DFT results

Calculations on the (001) surface of Cs2Pt(CN)4 (I4/mcm) with DFT-r2SCAN yield an ionization potential (IP) of 5.1 eV.
Calculations on Hf$_3$CBi$_2$N (No. 160) with DFT-r2SCAN yield a V/N of 19 Å³/atom.
Calculations on $\mathrm{H_{i}}$ in CdBe$_4$Te$_5$ (No. 4) with the study of a defect (r2SCAN+rVV10, against HSE06's band edges) yield a defect formation energy E$_f$ (E$_F$ at midgap, most favorable chemical potentials) of 1.44 eV.
Calculations on $\mathrm{V_{O}}^{0}$ in GeTa$_4$O$_{12}$ (No. 82) with DFT-r2SCAN yield a M$_{tot}$(with vacancy) − M$_{tot}$(pristine) of 0.00 μ_B.
Calculations on AgCu$_2$TaSe$_4$ (No. 111) with DFT-r2SCAN yield a formation energy of -0.6 eV per atom.
With DFT-r2SCAN, we obtain for a (001)-oriented surface of stannous telluride (No. 62) a surface energy of 0.2 J m⁻².
With DFT-r2SCAN, we obtain for Li2CaMo6Se8 (P1) a density of 5.94 g/cm³, an E$_{hull}$ (compound itself excluded from the hull) of 11 meV per atom and an atomisation energy per atom of 4.42 eV per atom.
With DFT-r2SCAN, we obtain for a (010)-oriented surface of ScHfCo$_6$B$_4$ (No. 47) a surface energy of 2.4 J m⁻².